| Compound | System | Method | Remark | Result |
|---|---|---|---|---|
| decomposition of surface-bound CHC(O)CHO to surface-bound CHC(O)CO and hydrogen adatom on Cu(111) | - | RPBE//rev-vdW-DF2 | - | forward activation barrier from the adsorbed reactant 1.09 eV |
| second intermediate (INT2) in Si-N bond cleavage by OH⁻(aq) in silicon nitride represented by the cluster Si(NH2)2F-NHSiH3 | 3 further explicit waters, etchant at 1 mol/L, associative path; at this point: adduct | B3LYP-D4/C-PCM | - | length of the Si–N bond to the leaving group 2.126 Å; new Si–O bond length 1.658 Å; angle subtended at the central atom by the added group and the leaving group 88 ° |
| bare (110) face of RuAl | surface Ru atom (bonded to H, 6 Al and 4 Ru; 0.1 Å above the adsorbate-free surface's top heavy atom) beside reacted MeSH (split into CH3S (on Ru) and H (on Ru)), θ = 1.00 nm⁻² | r2SCAN ΔSCF on r2SCAN+rVV10 geometries | its lab check passed, but had no case like this; other products may be lower | Ru 3d5/2 binding energy shift relative to the substrate peak -0.05 eV; initial-state component of the Ru 3d5/2 binding energy shift with respect to the substrate line 0.05 eV; ΔBE_final(Ru 3d5/2) vs. substrate peak -0.10 eV |
| adsorbed Al(CH3)F2 on the Al-terminated γ-TiAl(110) surface | - | detailed balance with unit sticking on optB88-vdW//rev-vdW-DF2 | the same calculation in rev-vdW-DF2 missed its lab check on binding energies | log₁₀ of the desorption rate coefficient in s⁻¹ at 200 °C -2.5; log₁₀ of the desorption rate coefficient in s⁻¹ at 300 °C 1.0; log₁₀ of the desorption rate coefficient in s⁻¹ at 400 °C 3.3 |
| amorphous indium gallium zinc oxide with an atomic ratio of In:Ga:Zn = 2:3:1 | In atom (neighbours O at 2.09, 2.10, 2.10 and 2.25 Å; nearest metal Ga at 3.21 Å; 2.03 Å from the defect) with the most spin in its sphere at an O vacancy holding one H (charge 0; as H on metal; the missing O was bonded to 2 In, 1 Ga and 1 Zn; nearest metals In at 1.9 Å, In at 2.0 Å, In at 2.6 Å, In at 2.8 Å and Ga at 3.4 Å) | HSE06 on r2SCAN geometries | a learned potential made the glass; this form is never the stable one in HSE06 | spin-up minus spin-down s-electron count in the atomic PAW sphere 0.073 electrons; l = 1 projected spin population in the atom's PAW augmentation sphere 0.036 electrons; l = 2 spin population in the atom's PAW augmentation sphere 0.014 electrons |
| amorphous SiO2 with 4.1 OH per nm² | reaction O-H* + O-Si(OEt)3* → (O)2Si(OEt)2* + EtOH (later ligand exchange; following O-H* + Si(OEt)4 → O-Si(OEt)3* + EtOH; the grafted Si is bonded to one O of the surface), 1.45 nm² cell | transition-state theory on ωB97M-V//r2SCAN+rVV10 with a CCSD(T) cluster correction | r2SCAN+rVV10 missed its lab check on barriers; one patch of a glass that a learned potential made | log10[k(100 °C)/s⁻¹] -5.3; log10[k(200 °C)/s⁻¹] -1.7; log10[k(300 °C)/s⁻¹] 0.6; log10[k(400 °C)/s⁻¹] 2.3 |
| amorphous indium gallium zinc oxide with an atomic ratio of In:Ga:Zn = 1:2:1 | O atom (bonded to 1 In and 2 Ga; 3.19 Å from the defect) at interstitial H (charge -1; as a hydroxyl; nearest metals Ga at 2.4 Å, In at 2.5 Å, Ga at 2.8 Å, Ga at 2.9 Å and In at 3.0 Å) | r2SCAN meta-GGA | not checked against measurements; a learned potential made the glass; it may ionize in a larger cell; metals trap two of the electrons, and in HSE06 such forms are almost never as stable as charge +1; includes a lasting rearrangement of the glass; without the cell's charged background, about 0.2 eV higher per unit of positive charge; with the core hole its sign may differ | ΔEB(O 1s, initial state) with respect to the pristine-film O average 0.25 eV; initial-state chemical shift of the O 1s XPS binding energy from the same atom's defect-free value 0.04 eV |
| amorphous indium gallium zinc oxide with an atomic ratio of In:Ga:Zn = 3:1:2 | O atom (bonded to 1 In and 3 Zn; to 1 In and 2 Zn without the defect; 3.33 Å from the defect) at interstitial H (charge -1; as a hydroxyl; nearest metals Zn at 2.5 Å, Ga at 2.6 Å, Zn at 2.6 Å, Zn at 2.6 Å and In at 2.7 Å) | LAK on r2SCAN geometries | such values missed their lab check; a learned potential made the glass; it may ionize in a larger cell; metals trap two of the electrons, and in HSE06 such forms are almost never as stable as charge +1; includes a lasting rearrangement of the glass; the sign means little, as η is near 1 | ¹⁷O C_Q -1.88 MHz |
| gamma-InSe | interstitial P atom, optimal growth conditions for doping, P at -0.13 eV on a chemical-potential scale where the pure element is 0 | r2SCAN+rVV10 with HSE06 band edges | a lower state may be missing; not checked against measurements | formation energy at the VBM for charge state +1 1.80 eV; formation energy at the VBM for charge state 0 2.07 eV; formation energy at the VBM for charge state -1 2.75 eV; formation energy ΔEf with the Fermi level at the center of the bandgap 2.07 eV |
| gas-phase dissociation AuMe2(PMe3) → AuMe(PMe3) + CH3 | - | PBE0-D3(BJ)//ωB97X-D3(BJ) | not checked against measurements | bond dissociation energy (BDE) at 0 K 0.24 eV |
| rearranged form of fluorinated β-Ga2O3(010), with terminal F and bridging F, after replacing 0.7 O per nm² by 2 F each | reaction O(surface) + 2 HF(g) → 2 F(surface) + H2O(g), 1.37 nm² cell | rev-vdW-DF2//r2SCAN+rVV10 | not checked against measurements | average reaction energy from zero to this coverage -0.53 eV |
| the reaction CHNH* → HCN* + H* on Ni-terminated δ-Ni2Si(100) (axes b < a < c) | - | optB88-vdW//rev-vdW-DF2 | the same calculation in rev-vdW-DF2 missed its lab check | forward activation barrier from the adsorbed reactant 1.50 eV |
| W(110) (clean surface) | (cyclopentadienyl)tris(dimethylamido)hafnium adsorbed on a full inhibitor layer of pyridine (bound by pyridine → C5H4N* + ½ H2; 4.7 per nm²), less one molecule per cell,, 1.48 nm² periodic slab, gas held at 10 Pa | transition-state theory on rev-vdW-DF2//r2SCAN+rVV10 | not checked against measurements; with estimated vibrations | base-10 logarithm of the equilibrium fractional coverage of the intact adsorbate at 250 °C, without reactions -6.9 |
| amorphous InGaZnO4 of low density (4.75 g/cm³) | In atom (bonded to 4 O; 3.88 Å from the defect) at interstitial H (charge -1; as a hydroxyl; nearest metals Zn at 2.6 Å, In at 2.8 Å, In at 2.8 Å, Zn at 2.9 Å and Zn at 3.1 Å) | LAK on r2SCAN geometries | such values missed their lab check, which had only other elements; a learned potential made the glass; it may ionize in a larger cell; metals trap two of the electrons, and in HSE06 such forms are almost never as stable as charge +1 | indium-115 quadrupolar coupling C_Q -268 MHz |
| gas-phase dissociative electron attachment e⁻ + GaMe3(NCMe) → GaMe2(NCMe) + CH3⁻ | NCMe: acetonitrile | B2GP-PLYP-D3(BJ)//ωB97X-D3(BJ) | not checked against measurements | thermodynamic threshold energy at 0 K 3.33 eV |
| H_i point defect near the interface of a-Al2O3 on a-InGa3Zn2O8 | 0.6 Å inside a-Al2O3 from interface 1, O coordination number 1 (q = +1) and 2 (q = -1) | HSE06 hybrid DFT | one site in one model; one charge is only metastable; the H stays a proton, with its electrons on the stack's own atoms; this method missed its lab check; includes rebonding | mass-weighted displacement ΔQ between charge states +1 and -1 18.3 amu^½ Å |